Simulation summary

crystal	space group	system	functional	remark	result
MgScHf intermetallic	#156	-	HSE12	-	Debye temperature from elastic constants 321.3 K
Rh7Ga	Fm-3m	+0.8% uniaxial strain along [001]	DFT-PBEsol	-	lowest optical phonon frequency at Γ (imaginary shown as negative) 114.1 1/cm
vanadium selenide VSe	#194	(0001) in-plane biaxial strain of -2.4%, no out-of-plane cell relaxation	MACE-MPA-0 (machine-learned potential)	not the ground state	elastic strain energy 11.59 meV per atom; average in-plane stress (tensile positive) -4.490 GPa
SrMg2Pd	R3m	-	DFT-PBEsol	-	average DOS within approximately ±0.2 eV of the Fermi level 0.578 states/eV per atom; mean carrier speed at the Fermi energy 5.949 10⁵ m/s; shear modulus (VRH average) 14.09 GPa; Young's modulus (Voigt–Reuss–Hill average) 37.31 GPa; c$_{11}$ 64.85 GPa; c$_{12}$ 40.07 GPa